First-principles data

## bare Co(0001), C atom (in CH3; bonded to 3 H, and to 3 Co of the surface) of the adsorbed product of the step InMe3 → InMe2* + Me*, coverage 1.19 per nm²
RPBE ΔSCF on r2SCAN+rVV10 geometries results
remark: its lab check passed, but had no case like this; the product may have lower forms
BE(C 1s) relative to the Fermi edge with single-line experimental calibration: 283.86 eV

## bare Al(111), C atom (in C4H10Ga; bonded to 2 H, C and Ga; one of 2 alike) of reacted GaEt3 (split into C4H10Ga (on Al) and C2H5 (on Al)), coverage 0.91 per nm²
PBEsol ΔSCF on r2SCAN+rVV10 geometries results
remark: its lab check passed, but had no case like this; other products may be lower
BE(C 1s) relative to the Fermi edge with single-line experimental calibration: 283.69 eV

## distorted cubic TaN(100) without adsorbates, C atom (bonded to 3 H and C; one of 2 alike) of intact adsorbed acetone, surface coverage 0.65 nm⁻²
r2SCAN ΔSCF on r2SCAN+rVV10 geometries results
remark: its lab check passed, but had no case like this; the thin slab distorts; the surface is metastable, as it has a lower form; the slab is probably too thin, so it may be 0.4 eV off
BE(C 1s) relative to the Fermi edge with single-line experimental calibration: 284.77 eV

## hydroxylated monoclinic ZrO2(-111), with 4.5 bridging OH per nm², C atom (bonded to H, 2 C and Hf; one of 8 alike) of intact adsorbed Hf(MeCp)2Me(OMe), coverage 0.75 per nm²
PBEsol ΔSCF on r2SCAN+rVV10 geometries results
remark: its lab check passed, but had no case like this
C 1s binding energy (referenced to the vacuum level of the adsorbate-free surface, calibrated to one measured line): 289.20 eV

## clean rutile SnO₂(110) surface, C atom (in C3H9Si; bonded to 3 H and Si; C-Si 1.88 Å) of reacted SiMe3Cl (split into C3H9Si (on O) and Cl (on Sn)), surface coverage 0.78 nm⁻²
r2SCAN ΔSCF on r2SCAN+rVV10 geometries results
remark: its lab check passed, but had no case like this; other products may be lower
C 1s binding energy (referenced to the vacuum level of the adsorbate-free surface, calibrated to one measured line): 290.12 eV

## hydroxyl-covered (0001) face of alpha-Al₂O₃ bearing 15.3 bridged OH groups per square nanometre, C atom (in a molecule with no bond to the surface; bonded to 3 H and C; one of 6 alike) of intact adsorbed W(NtBu)2(NMe2)2, surface coverage 0.73 nm⁻²
PBEsol ΔSCF on r2SCAN+rVV10 geometries results
remark: its lab check passed, but had no case like this
C 1s binding energy (referenced to the vacuum level of the adsorbate-free surface, calibrated to one measured line): 289.09 eV

## fluorinated (1̄11) surface of monoclinic HfO₂ with 18.3 F atoms per nm², C atom (bonded to 3 H and N; C-N 1.45 Å; one of 9 alike) of intact adsorbed Ta(NMe2)5, surface coverage 0.76 nm⁻²
PBEsol ΔSCF on r2SCAN+rVV10 geometries results
remark: its lab check passed, but had no case like this; the surface is metastable, as it has a lower form; a bond of the surface opens
C 1s binding energy (referenced to the vacuum level of the adsorbate-free surface, calibrated to one measured line): 293.46 eV

## hydroxylated anatase TiO₂(001) slab with 4.7 terminally bound OH per nm² of surface, C atom (in C7H11NTi; bonded to 3 H and N; one of 2 alike) of the adsorbed product of the step O-H* + O-Ti(C5H5)(NMe2)2* → (O)2Ti(C5H5)(NMe2)* + HNMe2 (earlier: TiCp(NMe2)3 binds at O-H and loses NMe2 as HNMe2), surface coverage 0.78 nm⁻²
PBEsol ΔSCF on r2SCAN+rVV10 geometries results
remark: its lab check passed, but had no case like this; the real surface's full reconstruction is left out; the product may have lower forms
C 1s binding energy (referenced to the vacuum level of the adsorbate-free surface, calibrated to one measured line): 290.58 eV

## adsorbate-free Ta (110) facet, C atom (in C2H5N; bonded to 3 H and N) of reacted SiMe2(NMe2)2 (split into C4H12NSi (on Ta), C2H5N (on Ta) and H (on Ta)), surface coverage 0.81 nm⁻²
RPBE ΔSCF on r2SCAN+rVV10 geometries results
remark: its lab check passed, but had no case like this; other products may be lower
BE(C 1s) relative to the Fermi edge with single-line experimental calibration: 285.56 eV

## adsorbate-free Cu (111) facet, C atom (in CH3Cd; bonded to 3 H and Cd) of reacted CdMe2 (split into CH3Cd (on Cu) and CH3 (on Cu)), surface coverage 1.14 nm⁻²
r2SCAN ΔSCF on r2SCAN+rVV10 geometries results
remark: its lab check passed, but had no case like this; other products may be lower; the hole is probably overscreened in this small cell; a charge-transfer final state, so the main line may lie higher
BE(C 1s) relative to the Fermi edge with single-line experimental calibration: 283.09 eV

## (111) face of silicon whose topmost atoms each carry a single chlorine atom, C atom (in CH3; bonded to 3 H, and to Si of the surface) of reacted AlMe2(OiPr) (split into C4H10AlClO (with Cl from the slab, with no bond to the surface) and CH3 (on Si)), surface coverage 0.87 nm⁻²
HSE06 ΔSCF on r2SCAN+rVV10 geometries results
remark: its lab check passed, but had no case like this; other products may be lower
C 1s binding energy (referenced to the vacuum level of the adsorbate-free surface, calibrated to one measured line): 288.99 eV

## hydroxylated hexagonal La2O3(0001), with 10.0 OH per nm², C atom (in C6H16N2Zr; bonded to 2 H, N and C; one of 2 alike) of the adsorbed product of the step O-H* + O-Zr(NEtMe)3* → (O)2Zr(NEtMe)2* + HNEtMe (earlier: Zr(NEtMe)4 binds at O-H and loses NEtMe as HNEtMe), coverage 0.83 per nm²
PBEsol ΔSCF on r2SCAN+rVV10 geometries results
remark: its lab check passed, but had no case like this; one of several forms of this termination; the surface is metastable, as it has a lower form; the product may have lower forms; a little less sure, as it converged slowly
C 1s binding energy (referenced to the vacuum level of the adsorbate-free surface, calibrated to one measured line): 289.10 eV